Pb3STe2 (space group P-3m1)
functional: PET-OMat-S (machine-learned potential)
ΔE$_f$: -0.44 eV per atom